Simulation summary

- Si: the Si(001) surface with 1 C, 1 Si, 1 Sn and 2 H added, structure 3de4c7: PBEsol E_rel (start = 0) -2.56 eV